Simulation summary

crystal & case & method & remark & ΔH$_{rxn}$ at 298 K [kJ mol⁻¹] \\
\hline
the gas-phase protolysis Al(CH3CH(CH3)O)(CH3O)(CH3) + CH3OH → Al(CH3CH(CH3)O)(CH3O)2 + CH4 & - & CCSD(T)//ωB97X-D3(BJ) & - & -131.6 \\
gas-phase ligand exchange Rh(MeCp)(chd) + Al(CH3)3 → Rh(CH3)(chd) + Al(MeCp)(CH3)2 & chd: 1,3-cyclohexadiene & PBE0-D3(BJ)//ωB97X-D3(BJ) & not checked against measurements & 182.2 \\